Calculated properties

HSEsol run on InVO4 (Cmmm, No. 65) finished: calculated band gap Eg = 2.0 eV
r2SCAN run on ordered Si0.0625Ge0.9375 (P3m1, No. 156) finished: calculated band gap Eg = 0.1 eV
GW (G₀W₀@PBE) run on orthorhombic BaTiO3 finished: calculated band gap Eg = 3.6 eV; vs experiment: BaTiO3 (P4mm): band gap 3.3 eV (n-type)
LDA (VWN) run on Sc5Al3N8 (Pm), -2.4% biaxial strain in the (001) plane finished: calculated band gap Eg = 0.3 eV
HSE06 run on Bi2CoNiO6 (P4mm, No. 99) finished: calculated band gap Eg = 0.0 eV
HSE06@PBE run on Cs3ZnBr5 (I4/mcm, No. 140), -4.5% (001) biaxial strain finished: calculated band gap Eg = 5.0 eV
LDA run on cassiterite (SnO2) finished: calculated band gap Eg = 0.5 eV; vs experiment: band gap 3.6 eV (n-type)
LDA run on MgGeSn4O6 (P4mm), at 4.5 GPa finished: calculated band gap Eg = 0.2 eV
AM05 run on CoGe2 (Cmce, No. 64), +1% (001) biaxial strain finished: calculated band gap Eg = 0.0 eV; vs experiment: unstrained CoGe2 (phase not stated): band gap 0 eV (metallic, no gap)
PBEsol run on high quartz (SiO2) finished: calculated band gap Eg = 5.6 eV; vs experiment: SiO2 (amorphous): band gap 8.9 eV (approximate)
LAK run on ordered SnS0.6Se1.4 (Cm, No. 8), [010]–[100] shear strain: +2.25% finished: calculated band gap Eg = 1.1 eV
HSE06@PBE run on Si2GeO6 (C222, No. 21), +2% (001) biaxial strain finished: calculated band gap Eg = 6.3 eV